First-principles data

formula  symmetry  case  theory  remark  calculated band gap [eV]
SnF2  P41212  -1.6% uniaxial strain along [100]  HSE06  -  4.3
rhombohedral Sn<sub>3</sub>ZrS<sub>8</sub>  No. 166  +1.6% strain along [0001], no Poisson relaxation  WC  -  0.5
Mn3NiP  P4/mmm  -  PBEsol  not the ground state  0.0
monoclinic Sn<sub>4</sub>Cu<sub>3</sub>Au  No. 10  biaxial ε<sub>∥</sub> = +0.8%, (001) plane  PBE  -  0.0